First-principles data

At the r2SCAN on HSE06 geometries level, a nitrogen-for-oxygen substitution adjacent to a gallium-for-silicon substitution (N_O–Ga_Si) in α-quartz O2Si (charge 0, spin 1, about C1 symmetry, nucleus: O with 1 Si at 1.59 Å and 1 Ga at 1.77 Å, 2.86 Å from the atom with the most spin) shows a ¹⁷O nuclear quadrupole coupling e²Qq/h of -4.56 MHz and a N↑ − N↓ in the atom's Voronoi cell of 0.018 electrons.

At the r2SCAN on HSE06 geometries level, a nitrogen interstitial (N_i) in m-HfO2 (charge 0, spin 1/2, about C1 symmetry, nucleus: O with 3 Hf at 2.04 to 2.16 Å, 2.5 Å from the atom with the most spin) shows a ¹⁷O nuclear quadrupole coupling e²Qq/h of 0.72 MHz and a N↑ − N↓ in the atom's Voronoi cell of 0.056 electrons.

According to r2SCAN on HSE06 geometries, a hydrogen interstitial adjacent to a fluorine-for-oxygen substitution (H_i–F_O) in corundum (Al2O3) (charge +1, spin 1/2, about C1 symmetry, nucleus: O with 4 Al at 1.84 to 1.99 Å and 1 H at 2.04 Å, 2.04 Å from the atom with the most spin) (remark: this charge is never the stable one) has a ¹⁷O nuclear quadrupole coupling e²Qq/h of 2.02 MHz and a N↑ − N↓ in the atom's Voronoi cell of 0.053 electrons.